r2SCAN+rVV10 predicts that the etch step (*O)2GeF2 + HCl(g) → (*O)GeClF2 + *OH (HCl breaking the Ge-O back bond; once the site has reacted with 1 HF; Ge in place of the reacting Si atom) on low-cristobalite SiO2(101) carrying 4.9 single silanol (≡Si–OH) sites per nm² (1.63 nm² supercell) has a highest occupied level of the slab relative to the vacuum level before reaction of -8.33 eV, a LUMO level of the slab before the etch step (E_vac = 0) of -2.11 eV and a dipole change Δμ per cell along the outward surface normal (adsorbed-product state minus starting surface) of 0.34 e Å.